Task: estimate the r²SCAN result for a substitutional O impurity at the C site (OC) in Nb4C2PS in P-6m2, #187 (doped at 1 in 8, biaxially strained by +2.4% in the (0001) plane).
Answer: DOS near E_F (about ±0.4 eV) 0.407 states/eV per atom

Task: estimate the PW91 result for a substitutional O impurity at the N site (ON) (site 3 of 3) in ordered Hf0.4Zr0.6N in R-3m, #166 (O doping level: 20%).
Answer: DOS near E_F (about ±0.4 eV) 0.334 states/eV per atom

Q: What does PBE give for a neutral H interstitial defect (H_i) in ordered Ta0.5Nb0.5N in P-6m2, #187 (supercell size: 36 atoms)?
A: The DOS near E_F (about ±0.4 eV) is 0.148 states/eV per atom.

Q: What does vdW-DF-C09 give for rock-salt hafnium nitride in Fm-3m, #225 (remark: doubtful)?
A: The DOS near E_F (about ±0.4 eV) is 0.275 states/eV per atom.

Q: What does r2SCAN+rVV10 give for Ba2ZrRuO6 in P4/mmm?
A: The DOS near E_F (about ±0.4 eV) is 0.201 states/eV per atom, the spin polarisation in the vicinity of the Fermi level is -74.38 % and the max. atomic spin moment m_s is 1.175 μ_B.

Task: estimate the PBE result for NbTiO4 in I-4m2, #119 (remark: doubtful).
Answer: DOS near E_F (about ±0.4 eV) 0.511 states/eV per atom and spin polarisation in the vicinity of the Fermi level 53.73 %

Q: What does LDA give for a substitutional Sb impurity at the Sn site (SbSn) (next to 4 Sn) in ordered Sn0.5Ge0.5 in P3m1, #156 (substituted fraction x = 1/12)?
A: The DOS near E_F (about ±0.4 eV) is 0.151 states/eV per atom.

Q: What does PBEsol give for a substitutional Fe impurity at the Ni site (FeNi) (next to 4 Pt and 6 Si) in Ni4Pt4Ge3Si5 in Pm, #6 (substituted fraction x = 1/8)?
A: The DOS near E_F (about ±0.4 eV) is 0.279 states/eV per atom.

Task: estimate the PBEsol result for Hg2MgLi4Ge in R3m, #160.
Answer: DOS near E_F (about ±0.4 eV) 0.248 states/eV per atom

Q: What does PBEsol give for ZrTi2NbB8 in Cmmm?
A: The DOS near E_F (about ±0.4 eV) is 0.200 states/eV per atom and the ZrNb3B8–ZrTi3B8 mixing energy (P6/mmm endmembers as reference) is -10.08 meV/atom.

Q: What does PBE give for NiCoFe2B4 in Pm, #6?
A: The DOS near E_F (about ±0.4 eV) is 0.513 states/eV per atom, the spin polarisation in the vicinity of the Fermi level is -35.73 % and the max. atomic spin moment m_s is 0.621 μ_B.

Q: What does PBE give for Ga substituting for Sb (site 2 of 2) in Au3Sb4Sn2 in P-3m1 (25% Ga)?
A: The DOS near E_F (about ±0.4 eV) is 0.399 states/eV per atom.

Task: estimate the PBE result for a substitutional Cd impurity at the Pd site (CdPd) in L12 Pt3Pd (Cd doping level: 11.1%) (remark: doubtful).
Answer: DOS near E_F (about ±0.4 eV) 1.450 states/eV per atom

Task: estimate the LDA result for ordered Sn0.2Ge0.8 in C2/m, #12.
Answer: DOS near E_F (about ±0.4 eV) 0.061 states/eV per atom

Task: estimate the PBE result for WHfO4 in Pc, #7.
Answer: DOS near E_F (about ±0.4 eV) 0.365 states/eV per atom

Task: estimate the LDA result for a substitutional O impurity at the N site (ON) (next to 3 Sc and 3 Y) in Sc2YN3 in P-3m1, #164 (substituted fraction x = 1/12).
Answer: DOS near E_F (about ±0.4 eV) 0.087 states/eV per atom

Q: What does PBE give for a neutral Cu monovacancy (VCu) in CuAgLa2Sb4 in P-4m2, #115 (supercell size: 32 atoms)?
A: The DOS near E_F (about ±0.4 eV) is 0.348 states/eV per atom.

Q: What does WC give for a substitutional Nb impurity at the Ta site (NbTa) (4-fold site) in alpha-pentatantalum trisilicide (Nb doping level: 10%)?
A: The DOS near E_F (about ±0.4 eV) is 0.368 states/eV per atom.

Task: estimate the PBE result for VMnO4 in Pmn21, #31.
Answer: DOS near E_F (about ±0.4 eV) 0.334 states/eV per atom, spin polarisation in the vicinity of the Fermi level 75.28 % and max. atomic spin moment m_s 2.471 μ_B

Q: What does r2SCAN+D3(BJ)+SOC give for WNbS3Se in P3m1, #156 (remark: doubtful)?
A: The DOS near E_F (about ±0.4 eV) is 0.376 states/eV per atom.

Q: What does LDA give for a substitutional C impurity at the B site (CB) in hexagonal rhenium diboride (substituted fraction x = 1/16) (remark: doubtful)?
A: The DOS near E_F (about ±0.4 eV) is 0.203 states/eV per atom.

Q: What does r²SCAN give for MoTa3O6 in R3, #146?
A: The DOS near E_F (about ±0.4 eV) is 0.518 states/eV per atom.

Q: What does LDA (VWN) give for a substitutional Au impurity at the Ru site (AuRu) in Ru3Ta in Pm-3m, #221 (substituted fraction x = 1/24)?
A: The DOS near E_F (about ±0.4 eV) is 1.055 states/eV per atom.

Q: What does LAK give for neutral antisite Ti on the Nb sublattice (TiNb) in NbTiSi4 in Amm2, #38 (supercell size: 30 atoms)?
A: The DOS near E_F (about ±0.4 eV) is 0.349 states/eV per atom.